First-principles data

DFT-HSE06 run on germanium-I, carbon at an interstitial site, C_2v configuration in charge state +1, lattice parameters fixed to experiment finished: length of the shortest C–Ge bond at the defect center in a supercell of 64 lattice sites with single-k-point sampling = 1.848 Å